Simulation summary

We ran HSE06-D3(BJ)//r2SCAN+rVV10 with a ωB97M-V cluster correction on the reaction O-AlMe2* + H2O2 → O-AlMe(OMe)* + H2O (oxidant's insertion; following O-H* + AlMe3 → O-AlMe2* + CH4; the grafted Al is bonded to one O and one OH of the surface) on α-cristobalite SiO2(101) surface with 4.9 single silanol groups/nm² (simulation cell of area 1.63 nm²) (remark: not checked against measurements) and found that its reactant E_ad (negative for exothermic adsorption) is -0.77 eV, its E_rxn (non-interacting reactants to non-interacting products) is -4.30 eV, its reaction energy ΔE_r before product desorption, referenced to the separated reactants is -4.89 eV and its energy of desorption of the volatile reaction product is 0.59 eV.